Formula	System	Functional	Remark	Result
amorphous Si$_3$N$_4$ with 4.3×10¹⁴ cm⁻² NH$_2$ and 4.3×10¹⁴ cm⁻² NH	HfI4 adsorbed on a full inhibitor layer of acetic acid (bound by AcOH + NH2* → C2H3O2* + NH3; 4.3 per nm²), less one molecule per cell,, 1.16 nm² slab cell, gas phase at 10 Pa	transition-state theory on r2SCAN+rVV10	not checked against measurements; one patch of a glass that a learned potential made; the slab has a lower form; with estimated vibrations	log10 of the equilibrium fractional coverage by the intact molecule, ignoring reactions (250 °C) 0.0
TiCl$_4$ adsorbed on the hydroxylated anatase TiO$_2$ (001) surface (4.7 terminal OH nm⁻²)	intact molecule, surface coverage 0.78 nm^-2	RPA@PBEsol//r2SCAN+rVV10	not checked against measurements; the real surface's reconstruction is left out; a bond of the surface opens	adsorption energy (negative if bound) -1.57 eV